{"compound": "(100) Ga2Ni5Si surface", "space_group": "I4/mmm, No. 139", "system": "slab thickness = 9.1 Å", "method": "r2SCAN+rVV10", "work function Φ [eV]": 4.90}
{"compound": "Cd5MgTe6", "space_group": "P-4m2, No. 115", "system": "neutral vacant Cd site (site 2 of 3), supercell of 24 atoms", "method": "BEEF-vdW", "remark": "doubtful", "net spin magnetisation per cell [Bohr magnetons]": 0.295, "highest spin moment of any atom [Bohr magnetons]": 0.061}
{"compound": "BeCu2SnTe4", "space_group": "I-4", "system": "Zn substituting for Cu (site 1 of 2), 1 in 8", "method": "PBEsol", "computed E_gap (HOMO-LUMO) [eV]": 0.000}
{"compound": "Co2In3", "space_group": "P-3m1, No. 164", "system": "Co-site Fe, on 1 of 12 sublattice sites", "method": "r2SCAN", "remark": "doubtful: the cells may differ in a second way, such as a distortion that only some of them made, so their differences needn't come from the stated change", "lattice parameter a [Å]": 4.422, "cell length c [Å]": 5.361, "doped-site bond distance d_avg, averaged over the 11 nearest neighbours [Å]": 2.761, "relative variation of the volume per atom [%]": 1.851}
{"compound": "GaMgPt2", "space_group": "P63/mmc, No. 194", "system": "neutral vacant Mg site, 32-atom host supercell, chemical potentials taken from the elemental phases", "method": "PET-OMat-S (machine-learned potential)", "E_f [eV]": 2.93}
{"compound": "RuCoNiAl3", "space_group": "P4mm", "system": "Sn substituting for Al (next to 6 Al, 4 Co and 4 Ni), 1 in 12", "method": "PBEsol", "DOS within ~0.4 eV of E_F [states/eV per atom]": 0.468, "spin polarisation near the Fermi level [%]": 1.61, "net spin magnetisation per cell [Bohr magnetons]": 0.580, "highest spin moment of any atom [Bohr magnetons]": 0.190}
{"compound": "Au2IrLa4Rh3", "space_group": "Cm, No. 8", "method": "r2SCAN+SOC", "remark": "doubtful: it includes the strain energy of another functional's geometry", "alloy formation enthalpy from the Cmmm parent compounds La2Rh2Au and La2Ir2Au [meV atom⁻¹]": 0.823}
{"compound": "Ba2LaTaO6", "space_group": "R-3", "system": "Eu substituting for La, 1 in 4", "method": "r2SCAN", "remark": "doubtful: the cell isn't fully relaxed", "net spin magnetisation per cell [Bohr magnetons]": 6, "highest spin moment of any atom [Bohr magnetons]": 5.922}
{"compound": "CaO2", "space_group": "C2/c", "system": "Na substituting for Ca, 1 in 18", "method": "r2SCAN", "computed maximum bandgap in the neighbourhood of the Fermi energy [eV]": 3.529, "computed E_gap (HOMO-LUMO) [eV]": 0.041}
{"compound": "(100) BrEuH surface", "space_group": "P4/nmm, No. 129", "system": "slab thickness = 10.1 Å", "method": "HSE06", "E_vac − E_CBM [eV]": 1.54}
{"compound": "Al3CuGe2Zr3", "space_group": "P-62m, No. 189", "method": "HSE06", "DOS within ~0.4 eV of E_F [states/eV per atom]": 0.257}
{"compound": "MgCu2In", "space_group": "P63/mmc", "system": "Au substituting for Cu, 1 in 12", "method": "r2SCAN+rVV10", "energy of substitution [eV]": -0.68}
{"compound": "LiMnPt2Sn2", "space_group": "P-4m2", "method": "SevenNet-l3i5 (machine-learned potential)", "average volume per atom [Å³ per atom]": 20.0}
{"compound": "Pt3Cu7", "space_group": "C2/m", "system": "(010) surface, 3.7 Å film", "method": "HSE06", "DOS within ~0.2 eV of E_F [states/eV per atom]": 0.268}
{"compound": "Bi2O9Si3", "space_group": "P63/m, No. 176", "method": "revTPSS", "remark": "doubtful: it includes the strain energy of another functional's geometry", "E_f [eV per atom]": -2.28}
{"compound": "AsGa3In3P5", "space_group": "P3m1, No. 156", "system": "neutral P-on-Ga antisite (site 2 of 3), 36-atom host supercell, chemical potentials taken from the elemental phases", "method": "PBEsol", "E_f [eV]": 2.30}